First-principles data

Within DFT-PBEsol, Cs2RbNa3As2 (R-3m) is found to have an E_f of -0.3 eV atom⁻¹. Sc3NbO (Pm-3m) was studied in DFT-PBEsol, where its E_f equals -1.1 eV atom⁻¹. Within DFT-PBEsol, In4GaAsBi4 (Imm2) is found to have an E_f of 0.0 eV atom⁻¹. Within PET-OMAD-S (machine-learned potential), In2Ga2N3As (Pm) is found to have an E_f of -0.1 eV atom⁻¹. TaNbC (Fmmm) was studied in r2SCAN+SOC, where its E_f equals -0.2 eV atom⁻¹. Within r2SCAN+D3(BJ)-ATM, CaAuZn3 (I4mm) is found to have an E_f of -0.4 eV atom⁻¹. Within BEEF-vdW, Ti3Nb2Pd (P4/mmm) is found to have an E_f of -0.2 eV atom⁻¹. Within DFT-HSE06, Y5ScSe3S3 (Cm) is found to have an E_f of -2.1 eV atom⁻¹. Within rev-vdW-DF2, AuSnSb2 (Cmmm) is found to have an E_f of 0.0 eV atom⁻¹. Within PET-MAD-S 1.6 (machine-learned potential), Zr3Ge3Ta2C2 (Fmmm) is found to have an E_f of 0.3 eV atom⁻¹. Cs3InCl6 (R-3) was studied in BLYP, where its E_f equals -1.7 eV atom⁻¹. Sb2S2Se (R-3m) was studied in PET-MAD-S 1.6+D3(BJ) (machine-learned potential), where its E_f equals -0.3 eV atom⁻¹. Within rSCAN, ZrNiCuAl (F-43m) (remark: doubtful: it includes the strain energy of another functional's geometry) is found to have an E_f of -0.5 eV atom⁻¹. Within MS2, MgCuF4 (P21/c) (remark: doubtful: it includes the strain energy of another functional's geometry) is found to have an E_f of -2.6 eV atom⁻¹. Within vdW-DF3-opt2, Mo4C (I41/amd) (remark: doubtful: it includes the strain energy of another functional's geometry) is found to have an E_f of 0.2 eV atom⁻¹. Ga2SSe2 (Cm) was studied in optB88-vdW (remark: doubtful: it includes the strain energy of another functional's geometry), where its E_f equals -0.6 eV atom⁻¹. Within PBEsol+D3, RbKTe (P4/nmm) is found to have an E_f of -1.1 eV atom⁻¹. Ti2Ge (P-62m) was studied in optB88-vdW, where its E_f equals -0.6 eV atom⁻¹. Y2Rh3Si (R-3m) was studied in optB88-vdW, where its E_f equals -0.9 eV atom⁻¹. Within r2SCAN+rVV10, Zr6Cr3Ir2Pd (Cmmm) is found to have an E_f of -0.4 eV atom⁻¹. L12 TaAl3 was studied in DFT-PBEsol, where its E_f equals -0.2 eV atom⁻¹. When TaAl3 (I4/mmm) is measured, the formation enthalpy is -95.3 kJ/mol (298 K, Knudsen effusion mass spectrometry). Within DFT-PBEsol, Hf4CN (Cmmm) is found to have an E_f of -1.0 eV atom⁻¹. Within DFT-PBEsol, Sc3Ir3Rh3AlGa2 (Imm2) is found to have an E_f of -0.9 eV atom⁻¹. Within DFT-HSE06, RbRuO3 (R-3m) is found to have an E_f of -1.1 eV atom⁻¹. Within AM05, ZrRuZn2 (P4/mmm) is found to have an E_f of -0.2 eV atom⁻¹. AlCoRhNi (Pmmm) was studied in DFT-HSE06 (remark: doubtful: it relaxed to a cell whose proportions differ from the given one's by over 8%), where its E_f equals -0.6 eV atom⁻¹. Ta3Mo5 (C2) was studied in DFT-r2SCAN, where its E_f equals -0.2 eV atom⁻¹. Within DFT-PBEsol, La2FeAlO6 (I4/m) (remark: not the ground state) is found to have an E_f of -2.9 eV atom⁻¹. Within DFT-PBEsol, C15 ZrCr2 (Fd-3m) is found to have an E_f of 0.0 eV atom⁻¹. Within DFT (LDA), RuCu2Ag (P3m1) (remark: doubtful: it includes the strain energy of another functional's geometry) is found to have an E_f of 0.3 eV atom⁻¹. Within MS1, Cs2PdS2 (Immm) is found to have an E_f of -1.0 eV atom⁻¹. Within MS2, CaRhP (P-6m2) (remark: doubtful: it includes the strain energy of another functional's geometry) is found to have an E_f of -0.8 eV atom⁻¹.